TiN(111), with a full layer of O in the places of the next N, and H on one O in three, reaction Ru(PhEt)(Et-chd) → Ru(PhEt)* + Et-chd (with further changes of bonds; Ru(PhEt)(Et-chd) = (1-ethyl-1,4-cyclohexadiene)(ethylbenzene)ruthenium), 0.93 nm² cell, gas at 10 Pa
functional: transition-state theory on rev-vdW-DF2//r²SCAN+rVV10
remark: this method missed its lab check on sticking probabilities; from a constrained structure, not a true saddle; with estimated vibrations
log10 of the reaction probability at 250 °C: -10.7

amorphous HfO₂ with 6.7 OH per 100 Å² of surface, reaction GeCl4 → GeCl3* + Cl*, 1.19 nm² of surface per supercell
functional: optB88-vdW//r²SCAN+rVV10
remark: r2SCAN+rVV10 missed its lab check on barriers; a higher saddle may lie on the way; a lower path may exist; one patch of a glass that a learned potential made
activation barrier from the adsorbed state: 0.62 eV
transition-state energy referenced to the reactants at infinite separation: -0.56 eV

wurtzite CoO(0001) with 5.7 bridging OH per nm² (a model of cobalt's native oxide), carrying the product of Ru(tmm)(CO)3 → C7H5O3Ru* + H* (by C-H scission, and then H2O leaves to the gas, taking the surface's OH with it), H2 adsorbed, 1.40 nm² slab cell, gas phase at 10 Pa
functional: transition-state theory on optB88-vdW//r²SCAN+rVV10
remark: not checked against measurements; the precursor's own reaction is doubtful; this method nearly closes the oxide's gap
log₁₀ of the equilibrium fractional surface coverage of the undissociated molecule at 250 °C, reactions excluded: -8.2

bare NiSi(010) surface, indexed in Pnma with b as the shortest axis, reaction Ru(EtCp)2 → Ru(EtCp)* + EtCp* (Ru(EtCp)2 = bis(ethylcyclopentadienyl)ruthenium) at a full inhibitor layer of aniline (bound by aniline → C6H6N* + H*; 2.7 per nm²), less one molecule per cell,, 1.13 nm² slab cell, gas phase at 10 Pa
functional: transition-state theory on r²SCAN+rVV10
remark: not checked against measurements; from a constrained structure, not a true saddle; the slab has a lower form; with estimated vibrations
log10 of the reverse rate constant in s⁻¹ at 250 °C: -2.7
log10 of the reaction probability at 250 °C: -4.2

clean W(110), H2O adsorbed on a full inhibitor layer of butanoic acid (bound by nPrCOOH → C4H7O* + O* + ½ H2; 4.0 per nm²), 1.48 nm² slab cell, gas phase at 10 Pa
functional: transition-state theory on r²SCAN+rVV10
remark: this method missed its lab check on layers' densities and losses
log₁₀ of the equilibrium fractional surface coverage of the undissociated molecule at 250 °C, reactions excluded: -7.3

amorphous SiO₂ with 4.1 OH per 100 Å² of surface, reaction O-H* + Ru(tmm)(CO)3 → O-Ru(CO)3(tmm·H)* (Ru(tmm)(CO)3 = tricarbonyl(trimethylenemethane)ruthenium) at a full inhibitor layer of (dimethylamino)dimethyl(3,3,3-trifluoropropyl)silane (bound by SiMe2(C2H4CF3)(NMe2) + H* → SiC5H10F3* + C2H7N; 2.1 per nm²), less one molecule per cell,, 1.45 nm² of surface per supercell
functional: ωB97M-V//r²SCAN+rVV10
remark: not checked against measurements; one patch of a glass that a learned potential made; the slab has a lower form
transition-state energy referenced to the reactants at infinite separation: 0.70 eV
activation barrier from the adsorbed state: 1.45 eV
change in transition-state energy due to the inhibitor (inhibited − uninhibited, most favorable site on each): 0.57 eV
energy of the adsorbed products relative to the separated reactants: -0.82 eV

clean Cu(111), reaction HfCp(OMe)3 → Hf(C5H5)(OMe)2* + OMe* (HfCp(OMe)3 = (cyclopentadienyl)trimethoxohafnium) at a full inhibitor layer of aniline (bound by aniline → C6H6N* + ½ H2; 5.4 per nm²), 1.48 nm² slab cell, gas phase at 10 Pa
functional: transition-state theory on rev-vdW-DF2//r²SCAN+rVV10
remark: not checked against measurements; a structure isn't fully relaxed; a surface atom is drawn up, over an unknown barrier; from a constrained structure, not a true saddle; with estimated vibrations
common logarithm of the forward reaction rate coefficient (per second, from the adsorbed state) at 250 °C: -19.3

H-terminated Co(0001) with one H atom in every fcc hollow, tricarbonyl(trimethylenemethane)ruthenium adsorbed, 0.84 nm² of surface per supercell
functional: transition-state theory on optB88-vdW//r²SCAN+rVV10
remark: not checked against measurements; another reaction may be faster
Arrhenius E_des for intact molecular desorption at 250 °C: 0.47 eV
base-10 logarithm of the rate constant for desorption of the intact molecule in s⁻¹ at 150 °C: 11.1
base-10 logarithm of the rate constant for desorption of the intact molecule in s⁻¹ at 250 °C: 12.2
base-10 logarithm of the rate constant for desorption of the intact molecule in s⁻¹ at 350 °C: 12.9